Computed values

(0001) surface of β-Si3N4 bearing 6.0 NH2 and 6.0 NH per square nanometer, band of the antisymmetric N-H stretch of hydrogen-bonded NH2 bonded to Si (one mode per cell) at the reacting site before the step N-MoCl4* + NH3 → N-MoCl3(NH2)* + HCl (earlier: MoCl5 binds at N-H and loses Cl as HCl; one surface proton had also moved), 1.5 nm² surface cell; rev-vdW-DF2 (remark: such values missed their lab check in r2SCAN+rVV10); harmonic vibrational frequency: 3445 cm⁻¹
adsorbate-free Si(001)-(2x1), gain peak (mostly the antisymmetric Si-H stretch of SiH2 bonded to Si) in the infrared difference spectrum (after less before, reacting groups only, field normal to the surface, 20 cm-1 line width) of the step Si2H6(g) → Si2H5* + H* (at the two atoms of one dimer (bare Si and bare Ge)), 2.4 nm² surface cell; r²SCAN+rVV10 (remark: the product may have lower forms); harmonic vibrational frequency: 2219 cm⁻¹
hafnium zirconate (Pc), vacancy–H defect pair (V_O–H_i), polar orthorhombic phase, Hf and Zr in alternate (001) planes, charge -2, at a 3-fold site of O, C1 symmetry, local vibrational mode: the highest of 2; RPBE at r²SCAN's lattice; harmonic frequency: 1583 cm⁻¹
clean GaN(10-10), band of the bend of OH bonded to Ga (one mode per cell) at the reacting site after the step H2O(g) → OH* + H* (at two bonded surface atoms (bare Ga and bare N)), 1.3 nm² surface cell; r²SCAN+rVV10 (remark: the product may have lower forms); harmonic vibrational frequency: 875 cm⁻¹; harmonic band position after H → D exchange: 627 cm⁻¹
gallium(III) arsenide, Si–H defect pair (Si_Ga–H_i), charge 0, C3v symmetry, local vibrational mode: the highest of 3, mainly a stretch of Si-H; PBEsol at r²SCAN's lattice; harmonic vibrational frequency (64-site supercell, single k-point): 1796 cm⁻¹
OH-terminated amorphous SiO2 (4.1 OH nm⁻²), loss peak (mostly the antisymmetric deformation of CH3 bonded to N; the lower in wavenumber of 2 such) in the infrared difference spectrum (after less before, reacting groups only, field normal to the surface, 20 cm-1 line width) of the step O-H* + O-Hf(C5H5)(NMe2)2* → (O)2Hf(C5H5)(NMe2)* + HNMe2 (earlier: HfCp(NMe2)3 binds at O-H and loses NMe2 as HNMe2), 1.5 nm² surface cell; r²SCAN+rVV10 (remark: such values missed their lab check in r2SCAN+rVV10; one small patch, and a learned potential made the glass; the product may have lower forms); harmonic vibrational frequency: 1444 cm⁻¹
m-hafnium dioxide, Ba–N defect pair (Ba_Hf–N_O), charge -1, at a 3-fold site of O, C1 symmetry, local vibrational mode: the only one, mainly a stretch of O-N; RPBE at r²SCAN's lattice (remark: its lab check passed, but had no case like this); harmonic frequency: 879 cm⁻¹
bare Mo(110), band of the rock of CH3 bonded to C (mixed with the twist of CH2 bonded to C and S; the higher in wavenumber of 2 such; one mode per cell) at the reacting site after the step EtSH → SEt* + H* (EtSH dissociates at a bond to H), 1.1 nm² cell; r²SCAN+rVV10 (remark: such values missed their lab check in r2SCAN+rVV10; the product may have lower forms); harmonic vibrational frequency: 1249 cm⁻¹; harmonic band position after H → D exchange: 976 cm⁻¹
4H-SiC (P63mc), P on Si's site next to interstitial H, 4H polytype, charge 0, Cs symmetry, local vibrational mode: the 3rd highest of 5; RPBE at r²SCAN's lattice; harmonic frequency: 1334 cm⁻¹
gaseous InCl2⁺, singlet, cation of: indium dichloride; ωB97X-D3(BJ); harmonic normal-mode frequency no. 1 of 4 counted from the lowest: 96 cm⁻¹; harmonic normal-mode frequency no. 2 of 4 counted from the lowest: 97 cm⁻¹; harmonic normal-mode frequency no. 3 of 4 counted from the lowest: 402 cm⁻¹; harmonic normal-mode frequency no. 4 of 4 counted from the lowest: 519 cm⁻¹
hydroxyl-covered (0001) face of alpha-Al2O3 with 15.3 bridged OH groups/nm², band of the O-C stretch of CH3 bonded to O (the lower in wavenumber of 2 such; 2 modes per cell) at the reacting site after the step O-H* + Hf(OMe)4 → O-Hf(OMe)3* + MeOH, 1.4 nm² surface cell; rev-vdW-DF2 (remark: such values missed their lab check in r2SCAN+rVV10; the product may have lower forms); intensity-weighted band center in the harmonic approximation: 1080 cm⁻¹
MgO (Fm-3m), C on O's site, charge -2, Oh symmetry, local vibrational mode: the only one, 3-fold degenerate; PBEsol at r²SCAN's lattice (remark: its lab check passed, but had no case like this); harmonic frequency: 768 cm⁻¹